Q: What does PBEsol give for MgCd2Zn3O6 (space group Pmmm)?
A: The mean distance from Cd to its 6 nearest neighbours is 2.265 Å.

Task: estimate the PBE result for HgCd$_3$Sb$_4$S$_8$Cl$_4$ (space group Pm).
Answer: mean distance from Cd to its 6 nearest neighbours 2.737 Å and mean distance from Hg to its 6 nearest neighbours 2.829 Å